DFT results

W (tungsten) in Pm-3n, migration of the palladium interstitial by RPBE on r2SCAN geometries (remark: the same calculation in r2SCAN missed its lab check) -> highest saddle-point energy relative to the substitutional solute 6.97 eV